Mo2MnB4 (#71), spin polarisation off / r2SCAN meta-GGA / computed electronic band gap 0.00 eV
SrBeF4 (#141) / r2SCAN meta-GGA / computed electronic band gap 8.45 eV
AcCuSe2 (#62) / HSE06 hybrid DFT / computed electronic band gap 1.43 eV
LN-type ZnSnO3 / r2SCAN meta-GGA / computed electronic band gap 2.00 eV [experiment: band gap = 3.4 eV]
K3NbS4 (#62) / HSE06 hybrid DFT / computed electronic band gap 3.31 eV
CaNiGe3 (I4mm) / r2SCAN+rVV10 / computed electronic band gap 0.00 eV
Sc2ZrNbN4 (#123) / r2SCAN meta-GGA / computed electronic band gap 0.00 eV
ZrSnO4 (#13) / HSE06 hybrid DFT / computed electronic band gap 5.25 eV
GaHf11N12 (#189) / r2SCAN meta-GGA / computed electronic band gap 0.00 eV
Ca3Y2O6 (C2) / r2SCAN meta-GGA / computed electronic band gap 4.55 eV
CaSO4 (#88) / HSE06 hybrid DFT / computed electronic band gap 8.25 eV
NaSiBO4 (#82) / DD-r2SCANH / computed electronic band gap 10.40 eV